Computed values

## Si(001)/SiO2/Hf0.5Zr0.5O2 stack, Si atom (bonded to 4 O at 1.57 to 1.70 Å; 3.5 Å from the defect's centre; 0.9 Å into the amorphous Hf0.5Zr0.5O2 from the SiO2/Hf0.5Zr0.5O2 interface nearest the channel's lower face) at an O vacancy (charge +2; 2.3 Å into the amorphous SiO2 from the SiO2/Hf0.5Zr0.5O2 interface nearest the channel's lower face) in a stack
PBEsol ΔSCF on HSE06 geometries results
remark: atoms' shifts narrowly missed their lab check; one small model of the interface; includes a wider rearrangement of the stack; atoms move off their sites; a final state kept from drawing electrons into an empty level; the frozen core made Si's shifts 12% too large in test molecules; includes this model's interface dipole
Si 2p core-level binding-energy shift ΔEB from the average peak position inside the pristine silicon: 3.27 eV
ΔE_init(Si 2p) relative to the mean binding energy inside the defect-free Si: 1.46 eV
contribution of final-state effects to ΔEB(Si 2p), measured from the mean EB inside the Si without the defect: 1.81 eV

## Si(001)/SiO2/HfO2 stack, Si atom (bonded to 1 O at 1.67 Å, 1 N at 1.71 Å and 2 Si at 2.30 to 2.32 Å; bonded to the added N; 0.7 Å into the Si from the Si/SiO2 interface at the channel's upper face) at a Si dangling bond (backed by two Si and one O) with added NH2 (charge 0; 0.2 Å into the amorphous SiO2 from the Si/SiO2 interface at the channel's upper face) in a stack
HSE06 ΔSCF results
remark: atoms' shifts narrowly missed their lab check; one small model of the interface; the frozen core made Si's shifts 12% too large in test molecules
Si 2p core-level shift relative to the same atom in the defect-free structure: 0.14 eV

## SiO2/Si(001) (biaxial strain: 1.5%, compressive), Si atom (bonded to 3 O at 1.62 to 1.64 Å and 1 Si at 2.39 Å; 1.5 Å from the defect's centre; 1.3 Å into the amorphous SiO2 from the interface) at an O vacancy (charge 0; 2.7 Å into the amorphous SiO2 from the interface) in a stack
HSE06 ΔSCF results
remark: atoms' shifts narrowly missed their lab check; one small model of the interface; the frozen core made Si's shifts 12% too large in test molecules; includes this model's interface dipole
Si 2p core-level binding-energy shift ΔEB from the average peak position inside the pristine silicon: 3.09 eV

## SiO2 on Si0.75Ge0.25(110) pseudomorphic to Si, Si atom (bonded to 2 O at 1.60 to 1.62 Å, 1 Cl at 2.03 Å and 1 Si at 2.32 Å; bonded to the added Cl; 1.3 Å into the amorphous SiO2 from the interface) at a Si dangling bond (backed by two O and one Si) with added Cl (charge 0; 1.8 Å into the amorphous SiO2 from the interface) in a stack
HSE06 ΔSCF results
remark: atoms' shifts narrowly missed their lab check; one small model of the interface; the frozen core made Si's shifts 12% too large in test molecules
Si 2p core-level shift relative to the same atom in the defect-free structure: 0.64 eV

## SiO2 on the polar faces of 4H-SiC, Si atom (bonded to 3 C at 1.85 to 1.88 Å and 1 P at 2.18 Å; bonded to the added P; 1.4 Å into the 4H-SiC from the interface at the C face (000-1) of 4H-SiC) at a C dangling bond (backed by three Si) with P in place of the C (charge 0; 0.3 Å into the 4H-SiC from the interface at the C face (000-1) of 4H-SiC) in a stack
r2SCAN ΔSCF on HSE06 geometries results
remark: atoms' shifts narrowly missed their lab check; one small model of the interface; the frozen core made Si's shifts 12% too large in test molecules
shift in the silicon 2p core-electron binding energy from its mean inside the pristine 4H-SiC: -0.08 eV

## a-SiO2/a-InGaZnO4 stack (model 2), Si atom (bonded to 3 O at 1.60 to 1.63 Å and 1 N at 1.74 Å; bonded to the added N; 3.3 Å into the amorphous SiO2 from the interface) at an O vacancy with added N (charge +1; 1.6 Å into the amorphous SiO2 from the interface) in a stack
PBEsol ΔSCF on HSE06 geometries results
remark: atoms' shifts narrowly missed their lab check; one small model of the interface; the frozen core made Si's shifts 12% too large in test molecules
core-level shift (CLS) of Si 2p from its mean binding energy inside the pristine (defect-free) amorphous SiO2: -0.07 eV
Si 2p initial-state shift with respect to the average binding energy in the interior of the amorphous SiO2 without the defect: 0.29 eV
Si 2p binding energy shift arising from final-state effects, relative to the average line inside the amorphous SiO2 in the absence of the defect: -0.36 eV

## monoclinic-phase (001) HfO2 on top of a-SiO2, Si atom (bonded to 3 O at 1.62 to 1.65 Å and 1 Si at 2.32 Å; 1.3 Å from the defect's centre; 5.2 Å into the amorphous SiO2 from the interface) at an O vacancy (charge 0; 6.2 Å into the amorphous SiO2 from the interface) in a stack
r2SCAN ΔSCF on HSE06 geometries results
remark: atoms' shifts narrowly missed their lab check; one small model of the interface; the frozen core made Si's shifts 12% too large in test molecules
core-level shift (CLS) of Si 2p from its mean binding energy inside the pristine (defect-free) amorphous SiO2: -0.91 eV